compound & symmetry & theory & ⟨dNN⟩ for Sc [angstrom] \\
\hline
Bi2Sc2S3Te3 & Cm & PBE+D3(BJ) & 2.558 \\